the reaction Rh(MeCp)(chd)* + O* → Rh(cyclo[C(CH2)CHCHCHCH])(chd)* + OH* on Rh(100) (chd: 1,3-cyclohexadiene) was studied in RPBE//rev-vdW-DF2 (remark: an adsorbed state has a lower form, perhaps behind a barrier), where its reaction barrier referenced to the separately adsorbed reactants equals 0.79 eV.
the surface step MoO$_{2}$I$_{2}$* + Al* → MoO$_{2}$I* + AlI* on an Mo(110) slab carrying 14.3 preadsorbed Al atoms per nm² (periodic surface cell of 1.12 square nanometres) was studied in rev-vdW-DF2 (remark: this method missed its lab check on clean surfaces' barriers; it may split as it lands; only an estimate, as no saddle converged), where its reaction barrier referenced to the separately adsorbed reactants equals 0.60 eV.
NH$_{3}$* + F* -> NH$_{2}$* + HF* on Ir (100) was studied in rev-vdW-DF2 (remark: this method missed its lab check; a lower minimum lies just before the saddle), where its reaction barrier referenced to the separately adsorbed reactants equals 0.81 eV.
Within RPBE//rev-vdW-DF2, the reaction NH3* + F* → NH2* + HF* on Ru(0001) precovered with 13.8 O per nm² (periodic surface cell of 1.02 square nanometres) (remark: the layer rearranges into a higher form than its reference, and a lower one may exist) is found to have a reaction barrier referenced to the separately adsorbed reactants of 0.34 eV, a reverse activation energy relative to the separately adsorbed products of 0.85 eV and a transition-state destabilization relative to the clean surface, both energies referenced to the gas (positive = less stable) of 1.94 eV.
Within rev-vdW-DF2, the reaction of adsorbed AlCl₃ with adsorbed CuCl to form adsorbed AlCl₄ and an adsorbed copper atom on Al/Cu-terminated η2-CuAl(001), with cell axes ordered b < c < a (remark: this method missed its lab check; only an estimate, as no saddle converged; further bonds break past the saddle) is found to have a reaction barrier referenced to the separately adsorbed reactants of 0.59 eV.